DFT results

| crystal | space group | system | functional | remark | result |
|---|---|---|---|---|---|
| (110)-oriented BaGeP₂ surface | I4̄2d | 20.3 Å thick film | HSE06 | - | calculated smallest direct gap 1.767 eV |
| C54 RuAl₂ | - | point defect Co_Al, sublattice concentration 1/16 | r2SCAN | doubtful: the moment doesn't fit the electron count, so bands are partly filled on this k-mesh | net spin moment of the cell 3.778 μB; largest spin moment on one atom 2.240 μB |
| (112̄0)-oriented FrKCl₂ surface | R3̄m | 11.7 Å thick film | HSE12s+SOC | - | calculated band gap 5.16 eV |
| Mn₂Au₉Ag | P4/mmm | point defect Pd_Au (site 4 of 4), sublattice concentration 1/18 | r2SCAN | not the ground state | density of states within about 0.4 eV of the Fermi level 0.342 states/eV per atom; spin polarisation near the Fermi level -21.00 %; net spin moment of the cell 18.87 μB; largest spin moment on one atom 4.490 μB |
| Ag₃AsSe₄ | Pmn2₁ | - | HSE06 | - | formation energy -0.16 eV/atom |
| Ni₂Pd₄AgBi | P4/mmm | - | PET-OMat-S (machine-learned potential) | - | elastic constant C44 54.69 GPa; highest zone-centre vibration of the computed cell 197.8 cm⁻¹; energy of mixing from Pd6AgBi and Ni6AgBi in the P4/mmm structure 22.90 meV/atom; Poisson's ratio (Hill average) 0.370; longitudinal speed of sound in a polycrystal 4.094 km/s; transverse speed of sound in a polycrystal 1.859 km/s |
| tetragonal AgTaO₃ | - | - | r2SCAN+rVV10 | doubtful: it includes the strain energy of another functional's geometry | formation energy -2.29 eV/atom |
| (100)-oriented NbW₈ surface | I4/mmm | 9.5 Å thick film | PBEsol | - | density of states within about 0.2 eV of the Fermi level 0.715 states/eV per atom |
| Ba₂ZnNAs | P2₁/m | - | HSE06 | - | calculated widest gap near the Fermi level 1.339 eV; calculated gap between filled and empty levels 1.339 eV |
| (100)-oriented MnPt₂Cu₆ surface | C2/m | 5.3 Å thick film | LDA+SOC | not the ground state | work function 4.65 eV |
| HfZrMn₃Ge₄ | Fmm2 | - | r2SCAN | - | density of states within about 0.4 eV of the Fermi level 0.350 states/eV per atom; spin polarisation near the Fermi level 12.54 %; largest spin moment on one atom 2.566 μB |
| Rb₂FeI₄ | P2₁ | neutral point defect V_Rb (7-fold site), supercell of 28 atoms | HSE06+SOC | doubtful | calculated widest gap near the Fermi level 1.680 eV |